Computed values

compound  system  method  remark  result
C replacing O, plus added H, near the interface of an amorphous HfO2 layer on amorphous InGaZnO4  0.9 Å into the amorphous InGaZnO4 from interface 1  HISS  one site in one model; shallow levels aren't counted; the passivant doesn't stay bonded at the defect; includes a wider rearrangement of the stack; its depth differs with its charge  stable charge state at the a-InGaZnO4 VBM 7 e; most stable charge state when EF lies at the CBM of a-InGaZnO4 3 e
near-interfacial V_O defect with one S atom added, a-SiO2 on a-InGaZnO4  0.8 Å into the amorphous InGaZnO4 from interface 1  r2SCAN  one site in one model; shallow levels aren't counted; the passivant doesn't stay bonded at the defect; includes a wider rearrangement of the stack; a more oxidized form may be more stable; its depth differs with its charge  stable charge state at the a-InGaZnO4 VBM 6 e
near-interfacial V_O defect with one S atom added, a-Al2O3 on a-InGaZnO4  5.1 Å into the amorphous Al2O3 from interface 1  HISS  one site in one model; shallow levels aren't counted; the passivant doesn't stay bonded at the defect; the defect moves or rebonds away from this site; includes a wider rearrangement of the stack; a more oxidized form may be more stable  stable charge state at the a-InGaZnO4 VBM 6 e